Calculated properties

With r2SCAN+rVV10, we obtain for Bi$_{2}$GaLa (space group P6/mmm, No. 191) a theoretical density of 8.90 g/cc, a decomposition energy (negative if stable) of -16 meV/atom, an atomisation energy per atom of 3.78 eV/atom and a total DOS at the Fermi energy of 0.26 per eV per atom.
With HSE06 + SOC, we obtain for In$_{0.1875}$Al$_{0.25}$Ga$_{0.5625}$N/Al$_{0.5}$Ga$_{0.5}$N, pseudomorphic on GaN(0001) a CBO (second layer relative to the first layer) of 0.809 eV, a calculated E$_{g}$(first layer) of 3.03 eV and a calculated E$_{g}$(second layer) of 4.12 eV.
Calculations on body-centered cubic V(100) on top of orthorhombic perovskite BaTiO$_{3}$(100) with r2SCAN+rVV10 yield a minimum distance across the interface d$_{min}$ of 1.91 Å and an interface dipole potential step ΔV of -0.347 eV.
Calculations on α-W(110) on top of tetragonal Ta$_{2}$Ni(110) with r2SCAN+rVV10 yield a separation work of 5.58 J/m^2, a minimum distance across the interface d$_{min}$ of 2.55 Å and a work function difference (film minus the substrate) of 1.07 eV.